First-principles data

Cu6TiGeSe8 (F-43m) / r2SCAN (remark: metallic, and in good metals electrons carry most of the heat) / B/G 4.54 / longitudinal wave velocity 4.09 km s⁻¹ / shear sound velocity 1.69 km s⁻¹ / Debye velocity 1.91 km s⁻¹ / θ_Debye 205 K / κph,min 0.54 W/mK
LaNiRhSnP (P4/nmm) / r2SCAN / bulk modulus 132 GPa
qatranaite (CaZn₂(OH)₆·2H₂O) / r2SCAN / electron m* (∥ b) 0.46 m0 / effective mass mn* for electrons 5° away from the c axis 0.48 m0 / effective mass of conduction electrons along a direction inclined 5° to the reciprocal lattice vector a* 0.50 m0
cesium lanthanum titanium oxide (CsLaTiO₄) (P2₁/m) / r2SCAN / energy above the hull (EAH) 76 meV per atom / atomisation energy per atom 6.10 eV per atom / mass density 4.37 g/cm^3